{"formula": "B20 AlPt", "sg": "P2₁3", "case": "(001) face, 7.3 Å film", "xc": "PBEsol", "vacuum work function [eV]": 4.62}
{"formula": "W₂MoSi₆", "sg": "C2/m", "case": "(100) face, 15.6 Å film", "xc": "PBEsol", "vacuum work function [eV]": 4.52}
{"formula": "titanium monosilicide", "sg": "Cmmm", "case": "(100) face, 7.2 Å film", "xc": "PBEsol", "vacuum work function [eV]": 4.05}
{"formula": "SrPd₂As₂", "sg": "P4/nmm", "case": "(100) face, 4.5 Å film", "xc": "PBE", "vacuum work function [eV]": 3.92}